DFT results

Formula; Space group; Theory; Surface energy σ [J/m2]
(2-1-12) MgTi6C3O6 surface; P-31m; DFT-r2SCAN; 1.15
(100) MnCo surface; Pm-3m; DFT-r2SCAN; 2.33
(11-29) Mg3Ni5Pt surface; R-3m; DFT-r2SCAN; 1.78
(10-2) Tl2MgB4O10 surface; P21/c; DFT-r2SCAN; 0.96